Formula  Symmetry  System  Functional  Remark  Step dipole moment per repeat unit (positive when it reduces the work function) [D]
Pt  Fm$\bar{3}$m, no. 225  B step edge (close-packed, triangular microfacet) on the (111) face, unreconstructed, one layer high, from the vicinal (553) surface with terraces 10.4 Å wide  PBEsol  such dipoles came out smaller than the few measured ones  0.181